With rev-vdW-DF2//r2SCAN+rVV10, we obtain for the reaction 1/2 H2(g) → H(surface) on surface formed by adsorbing H atoms on bare amorphous InGaZnO₄ at an areal density of 3.4 nm⁻² (A = 1.16 nm² per surface cell) (remark: not checked against measurements; a rebuilt layer, which a real surface needn't reach; one patch of a glass that a learned potential made) an integral reaction energy at this coverage, averaged from zero coverage of -0.84 eV.
With G0W0@r2SCAN + r2SCAN relaxation energies, we obtain for the point defect Ce_Si in α-quartz silica (remark: less sure for a partly filled d or f shell; a charge may not be stable; an unsure finite-size correction; the carriers may be the host's own; the host's gap may be too narrow; a doubtful quasiparticle; not converged with the cell's size; not checked against measurements) an ε(2+/+) − Ev of 0.54 eV.